Simulation summary

Task: estimate the r2SCAN meta-GGA result for CaLa4Ir (space group P21/m).
Answer: mean Ca Bader volume 27.9 Å³, mean La Bader volume 39.5 Å³ and mean Ir Bader volume 33.6 Å³

Task: estimate the r2SCAN meta-GGA result for Cu2InBSe4 (space group I-4).
Answer: mean Cu Bader volume 15.5 Å³, mean In Bader volume 20.1 Å³, mean B Bader volume 7.2 Å³ and mean Se Bader volume 26.6 Å³

Task: estimate the r2SCAN meta-GGA result for AlIr3Ti2 (space group Cmmm, orthorhombic).
Answer: mean Ti Bader volume 8.7 Å³, mean Ir Bader volume 21.6 Å³ and mean Al Bader volume 4.9 Å³

Q: What does r²SCAN+rVV10 give for InNbTe2 (space group P-6m2, hexagonal)?
A: The mean In Bader volume is 33.9 Å³, the mean Nb Bader volume is 15.7 Å³ and the mean Te Bader volume is 32.2 Å³.

Task: estimate the r2SCAN meta-GGA result for Bi2LiPt (space group P-3m1, trigonal).
Answer: mean Li Bader volume 3.7 Å³, mean Pt Bader volume 25.6 Å³ and mean Bi Bader volume 31.9 Å³

Task: estimate the r²SCAN+rVV10 result for Ag2Ba2Br (space group R-3m, rhombohedral).
Answer: mean Ba Bader volume 31.4 Å³, mean Ag Bader volume 30.7 Å³ and mean Br Bader volume 44.1 Å³

Task: estimate the r²SCAN+U result for FeMn2Na2O12P3 (space group C2, monoclinic).
Answer: mean Na Bader volume 8.6 Å³, mean Mn Bader volume 10.1 Å³, mean Fe Bader volume 7.9 Å³, mean P Bader volume 2.8 Å³ and mean O Bader volume 14.3 Å³

Q: What does r2SCAN meta-GGA give for Al3CoZr2 (space group R-3m, rhombohedral)?
A: The mean Zr Bader volume is 16.2 Å³, the mean Co Bader volume is 20.6 Å³ and the mean Al Bader volume is 15.7 Å³.

Task: estimate the r²SCAN+rVV10 result for C22H38Cl2O8P2Pt (space group P-1, triclinic).
Answer: mean Pt Bader volume 25.5 Å³, mean H Bader volume 6.6 Å³, mean C Bader volume 7.8 Å³, mean P Bader volume 9.8 Å³, mean O Bader volume 13.4 Å³ and mean Cl Bader volume 29.1 Å³

Q: What does r2SCAN meta-GGA give for Au2Ba3Zn (space group Pnma, orthorhombic)?
A: The mean Ba Bader volume is 33.1 Å³, the mean Au Bader volume is 41.8 Å³ and the mean Zn Bader volume is 25.1 Å³.

Task: estimate the r2SCAN meta-GGA result for Li3GaF6 (space group C2/c).
Answer: mean Li Bader volume 3.0 Å³, mean Ga Bader volume 6.4 Å³ and mean F Bader volume 14.1 Å³

Q: What does r2SCAN meta-GGA give for IrNi2Pd (space group P4/mmm, tetragonal)?
A: The mean Ni Bader volume is 10.1 Å³, the mean Ir Bader volume is 15.5 Å³ and the mean Pd Bader volume is 15.0 Å³.